Simulation summary

1. Cd₃Hg₃Se₅Te (P3m1), -0.5% biaxial strain in the (10-10) plane: DFT-PBEsol softest optical mode frequency at q = 0 (negative if unstable) 15.30 1/cm
2. CdScAlSe3Te (P1): r2SCAN+rVV10+SOC (remark: doubtful: it includes the strain energy of another functional's geometry) formation energy from the elements -1.04 eV per atom
3. Au2CdSiSe3Te (Cm): DFT-r2SCAN harmonic mean of the directional hole effective masses 0.471 m_e
4. Pb₅Ge₄Si₃ (P3m1): PET-OMat-S (machine-learned potential) (remark: without LO-TO splitting) highest phonon wavenumber at q = 0 (without LO–TO splitting) 345 1/cm